Calculations on Au2InScO6 (space group P2/m, no. 10) with r²SCAN yield a mean atomic volume of 13.1 Å³ per atom.
With LDA, we obtain for Y4Te3Se4 (space group C2/m, no. 12) a mean atomic volume of 27.9 Å³ per atom.
Calculations on LiNbO3-type ZnGeO3 (space group R3c, no. 161) with BEEF-vdW yield a mean atomic volume of 10.0 Å³ per atom.
Calculations on MoHf4 (space group I4/m, no. 87) with r²SCAN yield a mean atomic volume of 20.8 Å³ per atom.
With GGA-PBEsol, we obtain for IrPtAl4 (space group C2/m) a mean atomic volume of 14.3 Å³ per atom.
With mBEEF, we obtain for Rb2Cs2OIBr (space group I4mm, no. 107) a mean atomic volume of 42.8 Å³ per atom.
With GGA-PBEsol, we obtain for GaBr2I (space group P63/mmc, no. 194) a mean atomic volume of 38.7 Å³ per atom.
With MACE-MPA-0 (machine-learned potential), we obtain for CuCa2O4 (space group I4/mmm, no. 139) a mean atomic volume of 12.2 Å³ per atom.
With GGA-PBEsol, we obtain for Al3NP2 (space group Imm2, no. 44) (at a pressure of 20 GPa) a mean atomic volume of 14.3 Å³ per atom.
With MACE-MPA-0 (machine-learned potential), we obtain for AlIn3PAs3 (space group R3m, no. 160) a mean atomic volume of 27.2 Å³ per atom.
Calculations on In4PAs3 (space group Pmm2, no. 25) with GFN1-xTB (tight binding) yield a mean atomic volume of 27.7 Å³ per atom.
With r²SCAN, we obtain for NbY3O7 (space group Cmcm, no. 63) a mean atomic volume of 13.0 Å³ per atom.